DFT results

We ran r2SCAN+U on C2/c clinoferrosilite (FeO3Si) and found that its bulk modulus is 83 GPa. In experiments on it, the bulk modulus is 113 GPa (clinoferrosilite, C2/c, single crystal, isothermal, third-order Birch-Murnaghan fit, high-pressure phase extrapolated to zero pressure, high-pressure single-crystal XRD).